Crystal & Space group & Case & Functional & Remark & Result \\
\hline
amorphous SiO2 with 4.1 OH per nm² & - & bis(ethylcyclopentadienyl)ruthenium adsorbed on a full inhibitor layer of 1,2,4-triazole (bound by triazole + OH* → C2H2N3* + H2O; 3.4 per nm²), less one molecule per cell,, 1.45 nm² cell, gas at 10 Pa & transition-state theory on optB88-vdW//r2SCAN+rVV10 & not checked against measurements; one patch of a glass that a learned potential made; the slab has a lower form; with estimated vibrations & log10 θ$_{mol}$,eq (fractional, non-reactive) at 250 °C -3.9 \\
amorphous oxide with a metal composition of In:Ga:Zn = 1:3:2 & - & O atom (bonded to 1 In and 3 Zn at 1.94 to 2.14 Å), sample 2, generated by quenching, no defect introduced & LAK on r2SCAN geometries & such values missed their lab check; a learned potential made the glass & ¹⁷O C_Q -2.34 MHz \\
free-electron attachment to vapor-phase SiCl(NH$_3$) releasing one chlorine atom and leaving Si(NH$_3$)⁻ as a loosely bound adduct of its fragments & - & - & CCSD(T)//ωB97X-D3(BJ) & not checked against measurements & 0 K thermochemical threshold energy 3.52 eV \\
amorphous ternary oxide containing gallium and zinc in a mole ratio of 1 to 1 & - & O atom (neighbours Ga at 1.86 Å (which has 4 O), Ga at 1.87 Å (4 O), Zn at 2.01 Å (4 O); 2.56 Å from the defect) at interstitial H (charge 0; as H on metal; nearest metals Zn at 1.7 Å, Zn at 2.0 Å, Ga at 3.0 Å, Ga at 3.1 Å and Ga at 3.1 Å) & r2SCAN & a learned potential made the glass; this form is never the stable one in HSE06 & s-orbital spin population in the atom's PAW sphere 0.006 electrons; p-orbital spin population in the atom's PAW sphere 0.084 electrons \\
MoO$_2$Cl$_2$ on clean Pt(111) & - & molecular adsorbate, areal density 0.94 nm⁻² & r2SCAN+rVV10 & this method missed its lab check; the program warned about an electronic state; partly dissociated, with a bond stretched by over 18% & adsorption energy, defined as E(adsorbate/surface) − E(surface) − E(free adsorbate) -1.71 eV \\
Si(111) covered by 1 ML F (one per top Si atom) & - & etch step (*Si)3Si• + C2F6(g) → (*Si)3SiF + CF3(CF2)(g) (the dangling bond taking F from C2F6), 1.15 nm² supercell & HSE06-D3(BJ)//r2SCAN+rVV10 with a ωB97M-V cluster correction & r2SCAN+rVV10 missed its lab check on barriers; semilocal DFT tends to lower or remove radicals' barriers & activation energy from the adsorbed state 1.37 eV; saddle-point energy relative to the separated reactants 1.17 eV; reverse barrier from the adsorbed products 1.64 eV; overall energy barrier, desorption included (largest energy rise from any state to any later state) 1.37 eV \\
wurtzite-type AlN with gadolinium substituted on 8.33% of the cation sites & - & ε = +2% (biaxial), (0001) film, Al$_{44}$Gd$_4$N$_{48}$ SQS supercell, collective wurtzite-to-wurtzite inversion via the layered-hexagonal geometry & PBEsol & the same calculation in r2SCAN+rVV10 missed its lab check; real films switch at far lower fields & forward intrinsic coercive field (maximum-slope estimate from the switching path) 24.6 MV/cm; intrinsic switching field from the maximum slope of the energy path, backward 24.5 MV/cm \\
ruthenium replacing one host atom in the outermost plane of the tantalum (110) surface & - & - & BEEF-vdW on rescaled rev-vdW-DF2 geometries & the same calculation in rev-vdW-DF2 missed its lab check on pure metals & substitutional energy of Ru at the Ta site (μ_Ru and μ_Ta from the pure solids) -1.06 eV; impurity segregation energy, E(this site) − E(same site type 4.6 Å deep) 0.10 eV \\
InGaZnO$_4$ (amorphous) & - & Ga atom (bonded to 5 O; 2.80 Å from the defect) at an O vacancy (charge +2; the missing O was bonded to 2 In, 1 Ga and 1 Zn; nearest metals In at 2.3 Å, Zn at 2.4 Å, In at 2.5 Å, Ga at 2.8 Å and Zn at 3.3 Å) & LAK on r2SCAN geometries & such values missed their lab check; a learned potential made the glass & ⁷¹Ga NMR quadrupolar coupling parameter C_Q 21.5 MHz \\
gas-phase dissociative electron attachment e⁻ + AlH(SiMe3) → Al(SiMe3) + H⁻ & - & - & PBE0-D3(BJ)//ωB97X-D3(BJ) & not checked against measurements & 0 K thermochemical threshold energy 1.78 eV \\
gas-phase dissociative electron attachment e⁻ + In(EtCp)Me → InMe⁻ + EtCp & - & - & r2SCAN-D4//ωB97X-D3(BJ) & not checked against measurements & 0 K thermochemical threshold energy 0.90 eV \\
amorphous oxide with a metal composition of In:Ga:Zn = 2:3:1 & - & Ga atom (bonded to 5 O; 2.59 Å from the defect) at interstitial H (charge +1; as a hydroxyl; nearest metals Ga at 2.6 Å, Zn at 2.6 Å, Ga at 2.6 Å, Ga at 2.9 Å and Ga at 3.3 Å) & r2SCAN & such values missed their lab check; a learned potential made the glass & ⁷¹Ga NMR quadrupolar coupling parameter C_Q -14.2 MHz; quadrupolar asymmetry parameter η$_Q$ 0.76 \\
4H-SiC & P63mc & interstitial C, net spin 1 μB at charge +1 and 2 μB at charge 0 & HSE06 + one-dimensional multiphonon theory & the spin is unsure; from an extrapolated curve; other routes probably dominate; depends on where the coupling is taken; such values missed their lab check badly, and real capture can be far faster & direct nonradiative multiphonon hole capture cross section at T = 300 K, initial charge state 0 2.6e-20 cm²; direct nonradiative multiphonon hole capture cross section at T = 150 K, initial charge state 0 2.3e-20 cm²; direct nonradiative multiphonon hole capture cross section at T = 450 K, initial charge state 0 4.6e-20 cm²; hole trapping coefficient at 300 K via direct multiphonon emission, trap charge state 0 prior to capture 2.4e-13 cm³/s; E$_a$(σ$_p$) near 300 K, q = 0 before capture 0.02 eV \\
amorphous oxide with a metal composition of In:Ga:Zn = 2:1:2 & - & O atom (neighbours Ga at 2.01 Å (which has 6 O), In at 2.17 Å (6 O), Zn at 2.22 Å (5 O), In at 2.26 Å (5 O)), melt-quench model no. 4, without defects, 1 eV smearing, energy calibration from the experimental ZnO peak position & LAK with a full core hole on r2SCAN geometries & not checked against measurements; a learned potential made the glass & O K-edge absorption cross section at the 1st of 2 peaks 0.99 Mb; absolute height of the 2nd of 2 peaks in the oxygen K-edge absorption spectrum 0.80 Mb \\
amorphous oxide with a metal composition of In:Ga:Zn = 2:2:1 & - & O atom (neighbours In at 2.02 Å (which has 5 O), In at 2.06 Å (5 O), In at 2.32 Å (6 O)), sample 3, generated by quenching, no defect introduced & LAK ΔSCF on r2SCAN geometries & not checked against measurements; a learned potential made the glass & ΔBE(O 1s) relative to the O mean in the defect-free film -0.14 eV \\
zinc-blende BP & F$\bar{4}$3m & S replacing P, atoms exchanged with reservoirs of the pure elements & rev-vdW-DF2 with HSE06 band edges & not checked against measurements & formation energy with the Fermi level at midgap 1.17 eV; stable charge state q at midgap E$_F$ 1 e \\